Simulation summary

compound	case	theory	remark	transition level above valence band (+2/0) [eV]	transition level below conduction band (+2/0) [eV]
beta-Ga2O3	F_O–Zr_Ga	PBE0	F_O–Zr_Ga(0) has rearranged away from the named sites; at or just beyond a band edge in HSE06	4.59	0.31